Simulation summary

According to PBEsol on HSE06 geometries, the hydrogen-chlorine pair (H_i–Cl_O) in m-ZrO2 (charge +1, spin 1/2, on the O site with 3 Zr at a mean 2.09 Å, about C1 symmetry, nucleus: Zr with 6 O at 2.11 to 2.27 Å and 1 Cl at 2.44 Å, with the most spin) (remark: this charge is never the stable one) has a net spin on the atom (in its Voronoi cell) of 0.332 electrons.

At the DD-PBE0 on HSE06 geometries level, tin incorporated on the lanthanum sublattice (SnLa) in A-La2O3 (charge -2, spin 1/2, about C1 symmetry, nucleus: La with 7 O at 2.34 to 3.04 Å, 3.67 Å from the atom with the most spin) (remark: this charge is never the stable one) shows a net spin on the atom (in its Voronoi cell) of 0.046 electrons.

At the DD-PBE0 on HSE06 geometries level, Mg on Hf's site next to Si on Hf's site in HfZrO4 in Pc (polar orthorhombic phase, Hf and Zr in alternate (001) planes, charge -1, spin 1/2, about C1 symmetry, nucleus: Zr with 7 O at 2.10 to 2.22 Å, 2.15 Å from the atom with the most spin) (remark: this charge is never the stable one) shows a net spin on the atom (in its Voronoi cell) of -0.008 electrons.

At the DD-PBE0 on HSE06 geometries level, the tungsten-silicon pair (WHf–SiHf) in baddeleyite-type HfO2 (charge -2, spin 1, about C1 symmetry, nucleus: W with 6 O at 2.02 to 2.24 Å, part of the defect and with the most spin) (remark: may be spin-contaminated) shows a net spin on the atom (in its Voronoi cell) of 2.250 electrons.

According to HSE06, Sn on Si's site next to interstitial Cu in alpha-quartz SiO2 in P3221 (charge 0, spin 1/2, about C1 symmetry, nucleus: Si with 4 O at 1.59 to 1.62 Å, 3.21 Å from the atom with the most spin) (remark: this charge is never the stable one) has a net spin on the atom (in its Voronoi cell) of 0.003 electrons, a net p spin on the atom (in its PAW sphere) of 0.001 electrons and a net d spin on the atom (in its PAW sphere) of 0.001 electrons.

At the DD-PBE0 on HSE06 geometries level, tungsten at a substitutional site (WSi) in Si-I (charge -1, spin 1/2, about D2d symmetry, nucleus: W with 4 Si at 2.41 Å, part of the defect and with the most spin) shows a net spin on the atom (in its Voronoi cell) of 0.815 electrons.

According to r2SCAN on HSE06 geometries, rhodium in an interstitial position (Rh_i) in β-Si3N4 in P63/m (charge +2, spin 1/2, about Ci symmetry, nucleus: Si with 4 N at 1.70 to 1.78 Å, 2.84 Å from the atom with the most spin, mean of 2 alike) has a net spin on the atom (in its Voronoi cell) of -0.001 electrons.

According to PBEsol on HSE06 geometries, the vacancy-fluorine pair (VO–FO) in theta-Al2O3 in C2/m (charge 0, spin 1/2, on the O site with 3 Al at a mean 1.83 Å and the O site with 3 Al at a mean 1.79 Å, about C1 symmetry, nucleus: F with 3 Al at 1.92 to 2.14 Å, part of the defect, 2.14 Å from the atom with the most spin) has a net spin on the atom (in its Voronoi cell) of 0.035 electrons.

At the r2SCAN on HSE06 geometries level, the hydrogen-nitrogen pair (H_i–N_P) in zinc-blende InP in F-43m (charge 0, spin 1/2, about C3v symmetry, nucleus: P with 4 In at 2.55 to 2.56 Å, 6.34 Å from the atom with the most spin, mean of 3 alike) shows a net spin on the atom (in its Voronoi cell) of 0.018 electrons.

At the PBEsol on HSE06 geometries level, Al on Si's site next to B on Si's site in Si2N2O in Cmc21 (charge -1, spin 1/2, about C1 symmetry, nucleus: Si with 1 O at 1.61 Å and 3 N at 1.74 Å, 4.0 Å from the atom with the most spin) shows a net spin on the atom (in its Voronoi cell) of 0.002 electrons.

According to r2SCAN on HSE06 geometries, the yttrium-titanium pair (YAl–TiAl) in wurtzite AlN (charge -1, spin 1, about Cs symmetry, nucleus: Y with 5 N at 2.12 to 2.80 Å, part of the defect, 3.11 Å from the atom with the most spin) has a net spin on the atom (in its Voronoi cell) of 0.069 electrons.

According to DD-PBE0 on HSE06 geometries, the hydrogen-lanthanum pair (H_i–La_Hf) in zircon-type HfSiO4 (charge +1, spin 1/2, about C1 symmetry, nucleus: Si with 4 O at 1.61 to 1.66 Å, 2.83 Å from the atom with the most spin) (remark: the defect's images may have set the spin's place) has a net spin on the atom (in its Voronoi cell) of -0.004 electrons.

At the r2SCAN on HSE06 geometries level, the chlorine-carbon pair (ClC–CSi) in 4H-SiC in P63mc (4H polytype, charge +2, spin 1/2, on the hexagonal site of Si and the quasi-cubic site of C, about Cs symmetry, nucleus: Si with 4 C at 1.87 to 1.92 Å, 2.8 Å from the atom with the most spin, mean of 2 alike) shows a net spin on the atom (in its Voronoi cell) of 0.010 electrons.

At the r2SCAN on HSE06 geometries level, platinum at a substitutional site (PtGe) in diamond-cubic Ge (at the measured lattice, charge -1, spin 1/2, about Cs symmetry, nucleus: Pt with 4 Ge at 2.37 to 2.39 Å, part of the defect and with the most spin) (remark: sensitive to the k-mesh) shows a net spin on the atom (in its Voronoi cell) of 0.236 electrons.

At the r2SCAN on HSE06 geometries level, Al on Sn's site next to Nb on Sn's site in rutile SnO2 in P42/mnm (charge +1, spin 1/2, about Cs symmetry, nucleus: Nb with 6 O at 1.89 to 2.08 Å, part of the defect, 4.69 Å from the atom with the most spin) shows a net spin on the atom (in its Voronoi cell) of -0.001 electrons.

According to HSE06, tantalum incorporated on the titanium sublattice (TaTi) in rutile TiO2 (charge 0, spin 1/2, about C2v symmetry, nucleus: Ti with 6 O at 1.92 to 2.00 Å, 3.56 Å from the atom with the most spin, mean of 2 alike) (remark: the defect's images may have set the spin's place) has a net spin on the atom (in its Voronoi cell) of 0.016 electrons, a net s spin on the atom (in its PAW sphere) of 0.001 electrons, a net p spin on the atom (in its PAW sphere) of 0.001 electrons and a net d spin on the atom (in its PAW sphere) of 0.016 electrons.

According to PBEsol on HSE06 geometries, tungsten in an interstitial position (W_i) in zinc-blende Si0.5Ge0.5 in F-43m (an ordered alloy, charge +1, spin 1/2, about C3v symmetry, nucleus: Ge with 4 Si at 2.40 Å, 4.92 Å from the atom with the most spin) (remark: sensitive to the k-mesh) has a net spin on the atom (in its Voronoi cell) of 0.036 electrons.

According to HSE06, the gallium-boron pair (GaAs–BGa) in ZB GaAs (charge -1, spin 1/2, about Cs symmetry, nucleus: As with 4 Ga at 2.46 Å, 8.01 Å from the atom with the most spin, mean of 2 alike) has a net spin on the atom (in its Voronoi cell) of 0.020 electrons, a net s spin on the atom (in its PAW sphere) of 0.001 electrons and a net p spin on the atom (in its PAW sphere) of 0.011 electrons.

At the r2SCAN on HSE06 geometries level, the carbon-arsenic pair (C_i–As_C) in cubic diamond (C) (charge 0, spin 1/2, about Cs symmetry, nucleus: C with 4 C at 1.45 to 1.58 Å, 2.22 Å from the atom with the most spin, mean of 2 alike) (remark: its atoms moved far from the named sites) shows a net spin on the atom (in its Voronoi cell) of 0.042 electrons.